the reaction Al(C2H5)(Cp)* → Al(Cp)* + C2H5* on Al-terminated Ni2Al3(10-11) was studied in rev-vdW-DF2 (remark: this method missed its lab check; an adsorbate's ring lies on the surface, and has nearly left its metal; the barrier may be far too high, as the path may not begin at the reactant's lowest pose), where its barrier height from the adsorbed reactant to the transition state equals 0.70 eV.